Formula  Symmetry  Theory  Density [g/cm^3]  E_compound − E_competing phases [meV atom⁻¹]  E_coh [eV/atom]  Total DOS at the Fermi energy [per eV per atom]
LaPdIn4  Cmcm  r2SCAN  8.08  -14  3.57  0.32